Calculated properties

| Compound | Space group | Functional | Result |
|---|---|---|---|
| ZnCuPdMg | No. 216 | r2SCAN | N_4d(EF) of Pd in states/(eV·Pd atom) 0.17; N_3d(EF) of Cu in states/(eV·Cu atom) 0.073; N_3d(EF) of Zn in states/(eV·Zn atom) 0.007 |
| HoAu | Cmcm | r2SCAN | formation energy -1.00 eV atom⁻¹ |
| SnCu5Th | No. 62 | r2SCAN | formation energy -0.23 eV atom⁻¹ |
| Ba3In2Te6 | C2/c | r2SCAN+rVV10 | mh* (21° from c) 0.81 m_0; hole effective mass along the b axis 1.5 m_0; effective mass of holes at 21° to the bc-plane normal 1.9 m_0 |
| In3Zr13 | No. 38 | r2SCAN | formation energy -0.14 eV atom⁻¹ |
| GaAu2Ca2 | No. 71 | r2SCAN | reflectance at 450 nm 65 %; reflectance at 550 nm 73 %; reflectance at 633 nm 72 %; reflectance at 650 nm 72 % |
| TiTlNaF6 | No. 149 | r2SCAN | calculated E_gap 3.93 eV |
| GaPt6Ba2Si | No. 166 | r2SCAN | C11 183 GPa; C12 96.7 GPa; C13 85.3 GPa; C33 160 GPa; C44 20.4 GPa; C14 -9.6 GPa |
| FeCu3Na4O8 | No. 166 | r2SCAN+U | magnetic moment 0.00 Bohr magnetons per atom |
| SrCa2Cl6 | P-31m | r2SCAN+rVV10 | formation energy -2.82 eV atom⁻¹ |
| Pb5I2F8 | No. 160 | r2SCAN+rVV10 shifted to the HSE06 gap | energy at which direct absorption first reaches 1 per micrometre 4.52 eV; calculated absorption edge offset above Eg 0.79 eV; energy at which direct absorption first reaches 10 per micrometre 4.58 eV; direct absorption coefficient at 589 nm 0.00 per μm; ideal solar cell efficiency η (thickness L = 0.5 μm, direct absorption) 0.0 % |
| C8H6Br2O2 | No. 14 | r2SCAN + spin-orbit coupling | VB spin splitting 0.00 meV; spin-splitting coefficient αVB 0.00 eV Å; magnitude of the conduction-band spin splitting 0.00 meV; SOC-induced spin-splitting parameter α (conduction band) 0.00 eV Å |
| LaBa2SbO6 | No. 201 | r2SCAN | band gap pressure coefficient 79.0 meV/GPa; calculated V(dE_g/dV) -10.2 eV; calculated dE_g^dir/d ln V -10.2 eV; bulk modulus 129 GPa |
| Pt3Ni7 | No. 12 | r2SCAN | C11 350 GPa; C12 178 GPa; C13 130 GPa; C22 313 GPa; C23 180 GPa; C33 376 GPa |
| Sc2MgAg3 | P4/mmm | r2SCAN | modulus of rigidity 31.7 GPa; Young's modulus E 84.0 GPa; Poisson ratio 0.33; density ρ 6.26 g/cc; bulk modulus 80.3 GPa; A^U 1.7 |
| ThRbSe2Cl | No. 11 | r2SCAN+rVV10 | electron effective mass along b 0.64 m_0; c-axis electron effective mass 0.89 m_0 |
| potassium cyanide | No. 59 | HSE06 | calculated E_gap 6.89 eV |
| RhMn3V4 | No. 123 | r2SCAN | average net Bader charge per V atom 0.73 e; average net Bader charge per Mn atom -0.45 e; average net Bader charge per Rh atom -1.57 e |
| InBiK2O4 | No. 10 | r2SCAN | mean Bader basin volume V_Bader of K 18.2 Å³; mean Bader basin volume V_Bader of Bi 18.3 Å³; mean Bader basin volume V_Bader of In 12.8 Å³; mean Bader basin volume V_Bader of O 15.1 Å³ |
| SnLa4SeS2 | No. 10 | r2SCAN+rVV10 | bulk modulus 71 GPa |
| Nb3HfSc2N6 | No. 12 | r2SCAN | nearest-neighbour Hf–N distance 2.19 Å; nearest-neighbour Nb–N distance 2.19 Å; nearest-neighbour Sc–N distance 2.20 Å |
| MoCr3La2Sr2O12 | No. 12 | r2SCAN+U | Mo 4d orbital occupancy per atom 3.5; mean energy of the filled molybdenum 4d states measured from the valence band edge -5.20 eV; O 2p orbital occupancy per atom 5.0; mean energy of the filled oxygen 2p states measured from the valence band edge -3.74 eV |
| ZnH4C4O4 | C2 | HSE06 | calculated minimum direct band gap 7.09 eV; calculated band gap with SOC 6.90 eV |
| PaK2SbO6 | No. 123 | r2SCAN | effective mass of holes in the a–b plane 4.3 m_0; hole mass parallel to the c-axis 1.8 m_0 |